SrNi<sub>2</sub>Ge in R-3m, rhombohedral by TPSS (remark: doubtful: it includes the strain energy of another functional's geometry) → ΔE<sub>f</sub> -0.38 eV per atom
MnSeTe, ultrathin sheet by HSE06 → calculated band gap E<sub>g</sub> 0.00 eV
Nb<sub>3</sub>Ru in Cmcm, orthorhombic by PBEsol → ΔE<sub>f</sub> -0.20 eV per atom
Ni<sub>2</sub>Zn<sub>2</sub>Ge in P-3m1, trigonal by RPA@r2SCAN → ΔE<sub>f</sub> -0.21 eV per atom
Ti<sub>6</sub>TaNb in Pmm2, orthorhombic, SL with (m, n) = (1, 1) by r2SCAN → mean separation ⟨d⟩ between tantalum and its 12 closest neighbors 2.918 Å
Mg<sub>3</sub>Cd<sub>3</sub>S<sub>2</sub>Te<sub>4</sub> in Cm, monoclinic by r2SCAN → ΔE<sub>f</sub> -0.94 eV per atom
Sc<sub>4</sub>CuAuZnAl in P3m1, trigonal, SL with (m, n) = (3, 3) by PBEsol → calculated band gap E<sub>g</sub> 0.00 eV
CaRhGeN in P4/nmm, tetragonal by r2SCAN → crystallographic density D<sub>x</sub> 5.773 g/cm^3, mean NN distance 2.073 Å, length of lattice vector a 3.899 Å, lattice parameter c 8.691 Å, avg. NN distance (Ge) 1.796 Å